| Crystal | Symmetry | Case | Functional | Remark | net spin moment [μB per atom] | experiment |
|---|---|---|---|---|---|---|
| TiCaCl5 | C2/c | - | HISS | - | 0.14 | - |
| IrCeGe3 | I4mm | - | GGA-PBEsol | - | 0.11 | - |
| Ni2Co3Pd2 | R3m | -1% isotropic strain within the (11-20) plane | r2SCAN meta-GGA | - | 1.11 | - |
| Al5Mn2Mo | I4/mmm | - | GGA-PBEsol | - | 0.50 | - |
| Zn3FeO4 | Amm2 | spin spiral with a rotation angle of 120° | GGA-PBEsol | - | 0.00 | - |
| FeMnGe | Pmmn | +2.4% isotropic strain within the (001) plane | LDA (VWN) | - | 1.57 | - |
| L12 InNi3 | - | strained +5.4% in shear between [110] and [001] | HISS | - | 0.62 | - |
| Cu2MoCl6 | R-3 | -0.75% biaxial strain in the (0001) plane | HSE06+D3(BJ) | - | 0.22 | - |
| ZrFe2Sb | P63/mmc | - | r2SCAN+rVV10 | not the ground state | 1.03 | - |
| Fe4YbBaO7 | I-4 | - | GGA-PBEsol | 4f moments left out | 1.38 | - |
| PtVS3Se | P3m1 | AFM stacking of FM (0001) layers | r2SCAN+D3(BJ) | - | 0.00 | - |
| Pt6CrV | P-6m2 | - | HISS | - | 0.53 | - |
| Ni5Pd | C2/m | - | GGA-PBEsol | - | 0.59 | - |
| Co3FeHf2 | P63/mmc | - | GGA-PBEsol | - | 0.33 | - |
| Pt5Cr | Pm | uniaxially strained by +2.4% along [010] | vdW-DF-C09 | - | 0.00 | - |
| RhCs2F5 | P4/mmm | - | SCAN+rVV10 | - | 0.00 | - |
| ZnCo3Hf2 | P-3m1 | - | HLE17 | - | 0.21 | - |
| Os2Er | Fd-3m | - | GGA-PBEsol | - | 0.95 | Os2Er (MgZn2 type, P63/mmc): saturation moment per atom = 1.8 μB (0 K) |
| Al2CoIr2 | I4/mmm | - | TASK | - | 0.60 | - |
| Ni4PtRh5 | P3m1 | uniaxially strained by -2.4% along [0001] | HSE12 | doubtful: the cells may be in different spin or electronic states, so their differences needn't come from the stated change | 1.04 | - |
| FeMn3Ge2F12 | C2 | cell parameters taken from Mn3FeSn2F12 | GGA-PBEsol | - | 1.06 | - |
| VTe2 | P63mc | +0.75% biaxial strain in the (0001) plane | HSE06 hybrid DFT | doubtful | 0.46 | - |
| Nb2CrCN2 | I4/mmm | - | r2SCAN meta-GGA | - | 0.36 | - |
| MnLiKO2 | C2/m | AFM stacking of FM (010) layers | GGA-PBEsol | - | 0.00 | - |